First-principles data

Formula & Space group & System & Functional & Result \\
\hline
tetragonal PbTiO3 & P4mm & Fe on Pb's site & DD-RSH-CAM & nearest-neighbour Fe–O distance, charge state +1 1.92 Å; Δr(Fe) from the lattice site, q = +1 0.93 Å; nearest-neighbour Fe–O distance, charge state 0 2.02 Å; Δr(Fe) from the lattice site, q = 0 0.85 Å; nearest-neighbour Fe–O distance, charge state -2 2.00 Å; Δr(Fe) from the lattice site, q = -2 1.02 Å \\
wurtzite BeO & P63mc & Fe on Be's site & DFT-HSE06 & nearest-neighbour Fe–O distance, charge state +2 1.80 Å; Δr(Fe) from the lattice site, q = +2 0.27 Å; nearest-neighbour Fe–O distance, charge state +1 1.83 Å; Δr(Fe) from the lattice site, q = +1 0.05 Å; nearest-neighbour Fe–O distance, charge state 0 1.89 Å; Δr(Fe) from the lattice site, q = 0 0.04 Å \\